At the HSE06 ΔSCF on r2SCAN+rVV10 geometries level, a C atom (in C6H6N; bonded to H and 2 C; one of 5 alike) of the adsorbed product of the step OH* + aniline → NHPh* + H2O on hydroxylated α-cristobalite SiO$_{2}$(101) (single silanols, 4.9 OH/nm²) (surface coverage 0.61 nm⁻²) (remark: not checked against measurements; the product may have lower forms) shows a core-level C 1s binding-energy shift (relative to C bonded to H and 2 C in gaseous aniline, 1.39 and 1.40 Å from its heavy neighbours) of 0.05 eV.